DFT results

| formula | symmetry | method | highest spin magnetic moment among all atomic sites [μB] |
|---|---|---|---|
| monoclinic OsHBr6 | C2/m | mBEEF | 1.875 |